Computed values

Formula & System & Functional & Electron affinity χ [eV] \\
\hline
molybdenum(IV) telluride & two-dimensional crystal & DFT-PBE & 3.80 \\